At the r2SCAN level, triclinic AlAsSSe3 [P1, no. 1] (+1.6% strain along the [010] axis, no transverse cell relaxation) shows an energy relative to the unstrained cell of 0.699 meV/atom and a uniaxial stress, positive in tension of 0.514 GPa.
According to SevenNet-l3i5+D3(BJ) (machine-learned potential), MgZn2O3 [P3m1] (+2.4% uniaxial strain along [11-20]) has an energy relative to the unstrained cell of 2.288 meV/atom and a uniaxial stress, positive in tension of 2.527 GPa.
According to PET-OMat-S (machine-learned potential), orthorhombic Si8C2SnGe5 [Fmm2, no. 42] (shear strain of +1.5% between the [100] and [010] directions) has an energy relative to the unstrained cell of 0.606 meV/atom and a shear stress of 0.629 GPa.
At the r2SCAN level, Zr2Mo3WO16 [P1] (-1% biaxial strain in the (001) plane) shows an energy relative to the unstrained cell of 1.951 meV/atom and a mean in-plane stress, positive in tension of -2.124 GPa.
According to PET-OMat-S (machine-learned potential), monoclinic Ag2HgSiSe3Te [Cm, no. 8] (+0.75% isotropic strain within the (010) plane) has an energy relative to the unstrained cell of 0.701 meV/atom and a mean in-plane stress, positive in tension of 0.527 GPa.
At the PBEsol level, rhombohedral InGaZnO4 [R3m, no. 160] (+1% isotropic strain within the (10-10) plane) shows an energy relative to the unstrained cell of 1.542 meV/atom and a mean in-plane stress, positive in tension of 2.352 GPa.
According to PBEsol, zinc blende SiGe (-1.2% axial strain in the [001] direction) has an energy relative to the unstrained cell of 1.038 meV/atom and a uniaxial stress, positive in tension of -1.290 GPa.
According to PBEsol, cubic Y2Ru2O7 [Fd-3m, no. 227] (-1% axial strain in the [001] direction) (remark: doubtful) has an energy relative to the unstrained cell of 0.886 meV/atom and a uniaxial stress, positive in tension of -2.302 GPa.
According to PET-OMAD-S (machine-learned potential), a 2D form of WReSeS3 (+1% uniaxial strain along the shortest lattice vector) has an energy relative to the unstrained cell of 0.751 meV/atom and a uniaxial stress, positive in tension of 0.895 N/m.
At the PET-OMat-S (machine-learned potential) level, anti-rutile Ti2N (shear strain of +1.5% between the [110] and [001] directions) shows an energy relative to the unstrained cell of 1.173 meV/atom and a shear stress of 1.996 GPa.
According to r2SCAN+D3(BJ), trigonal Sn2PtS3Se3 [P3m1, no. 156] (+1% axial strain in the [1-100] direction) has an energy relative to the unstrained cell of 0.886 meV/atom and a uniaxial stress, positive in tension of 1.243 GPa.
At the PBEsol level, Ti2Pt3Ni3 [Pmmm] (+1% uniaxial strain along [010], other dimensions held) shows an energy relative to the unstrained cell of 1.310 meV/atom and a uniaxial stress, positive in tension of 3.611 GPa.
At the PET-OMAD-S (machine-learned potential) level, trigonal V2CrRuN4 [P3m1, no. 156] (-2.4% axial strain in the [1-100] direction) shows an energy relative to the unstrained cell of 6.794 meV/atom and a uniaxial stress, positive in tension of -11.10 GPa.
At the LAK level, delta-AuSn [P6_3/mmc, no. 194] (+1.5% axial strain in the [0001] direction) (remark: doubtful) shows an energy relative to the unstrained cell of 1.296 meV/atom.
At the r2SCAN level, trigonal Cd3ZnSSe3 [P3m1, no. 156] (+0.75% axial strain in the [1-100] direction) shows an energy relative to the unstrained cell of 0.165 meV/atom and a uniaxial stress, positive in tension of 0.339 GPa.
According to MACE-MPA-0 (machine-learned potential), Chevrel-phase NpMo6Se8 ((0001) biaxial strain, ε∥ = +1.5%, ε⊥ = 0) has an energy relative to the unstrained cell of 3.506 meV/atom and a mean in-plane stress, positive in tension of 1.715 GPa.